HSE06 run on Ni2PtCo3Fe4(110) surface in P4mm, film thickness 8.0 Å finished: density of states N(E) averaged over approximately EF ± 0.2 eV = 0.285 states/eV per atom, spin polarization near EF = 9.70 %, largest atomic spin magnetic moment = 3.401 μ_B
HSE06 run on Al(001) surface in P4_132, film thickness 5.2 Å finished: density of states N(E) averaged over approximately EF ± 0.2 eV = 0.316 states/eV per atom
LDA run on α-TiCl3 in R-3, sheet, 2 layers finished: density of states N(E) averaged over approximately EF ± 0.2 eV = 0.801 states/eV per atom, spin polarization near EF = 98.96 %, largest atomic spin magnetic moment = 0.738 μ_B
PBEsol run on Pb3Ba(0001) surface in R-3m, film thickness 5.7 Å (remark: doubtful) finished: density of states N(E) averaged over approximately EF ± 0.2 eV = 0.465 states/eV per atom